Rh4Sn3As (R3) by r²SCAN → V/N 16.9 Å^3/atom
Mg2HgS3 (Cmc21) by r²SCAN → V/N 23.6 Å^3/atom